Calculated properties

Ba1 Cl1 H1 O1 (space group P63mc) by optPBE-vdW (remark: doubtful) -> orientationally averaged effective hole mass (harmonic average) 3.953 mₑ